Computed values

In-Ga-O in the amorphous phase (In:Ga at. ratio 2:1), In atom (bonded to 6 O at 2.10 to 2.31 Å), melt-quench model no. 8, without defects
functional: HSE06 on r²SCAN geometries
remark: such values missed their lab check, which had only other elements; a learned potential made the glass
C_Q (e²qQ/h) of ¹¹⁵In: -161 MHz

pristine Si(100) in the p(2×2) buckled-dimer reconstruction after an uptake of 5.1 HCl nm⁻², recoil ejection of H from the surface, H atom 0.81 Å below the topmost atom, with 1 H-Si bond to the surface, recoil along the outward surface normal, 1.18 nm² cell, 0 K
functional: PBEsol on r²SCAN geometries
remark: the same calculation in r2SCAN missed its lab check on differences between elements' cohesive energies
energy required to fully detach neutral H without re-optimisation of any atomic positions: 3.63 eV

(110) RuAl with 6.0 Cl nm⁻² on its terrace, etch step *RuCl3 + *Cl → RuCl4(g) (the Ru is an adatom, and takes Cl from the terrace), surface area of 1.00 nm² per cell
functional: r²SCAN+rVV10
remark: a structure isn't fully relaxed; its electronic state is in doubt; r2SCAN+rVV10's magnetism here may be an artefact; the open-shell product is less sure
ΔE$_{ZPE}$ for the reaction to the separated products: -0.04 eV

gaseous S(NEtMe)2, name: bis(ethylmethylamido)sulfur
functional: ωB97M-V//ωB97X-D3(BJ)
remark: not checked against measurements
vertical ionization potential: 8.12 eV
AIE: 7.10 eV

β-silicon nitride, O$_\text{N}$–v$_\text{N}$, 3-fold Si-coordinated N site (mean distance 1.73 Å) and 3-fold Si-coordinated N site (mean distance 1.74 Å), total magnetic moment 1 μB for q = -1 and 0 μB for q = -2
functional: DD-r²SCAN
remark: such values missed their lab check
vertical emission energy for radiative capture of an electron by the defect in charge state -1: 1.20 eV
vertical defect-to-conduction-band transition energy, initial charge -2: 3.09 eV
classical (Franck-Condon) emission energy for radiative hole capture at charge -2: 3.86 eV
vertical valence-band-to-defect transition energy, initial charge -1: 5.75 eV

amorphous Al$_2$O$_3$ surface with OH at an areal density of 7.2 nm⁻², N atom (in C12H31MoN4; bonded to 2 C and Mo; accepting an H bond from O) of reacted Mo(NtBu)2(NMe2)2 (turned into C12H31MoN4 (with H from the slab, on O)), areal coverage of 0.45 per square nanometer
functional: HSE06 ΔSCF on r²SCAN+rVV10 geometries
remark: not checked against measurements; one small patch, and a learned potential made the glass; the surface is metastable, as it has a lower form; other products may be lower
N 1s binding energy shift with respect to N bonded to 2 C and Mo in vapour-phase Mo(NtBu)2(NMe2)2: 0.30 eV

a-SiO$_2$/a-InGaZnO$_4$ stack, In atom (bonded to 5 O at 2.01 to 2.15 Å; 3.8 Å from the defect's centre; 4.8 Å into the amorphous InGaZnO4 from the interface) at interstitial O (charge 0; 3.2 Å into the amorphous InGaZnO4 from the interface) in a stack
functional: HSE06 ΔSCF
remark: atoms' shifts narrowly missed their lab check; one small model of the interface; includes a wider rearrangement of the stack
In 3d binding energy shift with respect to the same atom without the defect: -0.02 eV

2H-WSe2 (P63/mmc) with Ti on 4.17% of the W sites (6.7×10²⁰ cm⁻³), bulk layered crystal, periodic array of neutral dopants, at the undoped r2SCAN+rVV10 lattice, no spin-orbit coupling
functional: r²SCAN on r²SCAN+rVV10 geometries
remark: not checked against measurements
E$_V$(doped) − E$_V$(undoped) with the host cores aligned: 0.151 eV
unfolded spectral weight of the valence band maximum: 83 %
Ti-projected weight of the valence-band edge: 6.3 %
minority-minus-majority spin splitting of the valence band maximum (VBM): 0.061 eV
ΔE$_C$ on doping (host-core aligned): 0.056 eV
remaining spectral weight at the bottom of the conduction band: 97 %